DFT results

Compound & Symmetry & Case & Functional & Remark & Emission FWHM at 0 K for electron capture in charge state +1 [eV] \\
\hline
HZO (HfZrO₄) & Pc, monoclinic & Si–vacancy complex (Si_Hf–V_O), on the O site with 2 Hf + 1 Zr neighbours at a mean 2.11 Å, net spin 1 μB at charge +1 and 0 μB at charge 0, in a metastable form at charge +1 & HISS & it has rearranged away from the named sites; one charge is never the lowest (negative U); such values missed their lab check & 0.57 \\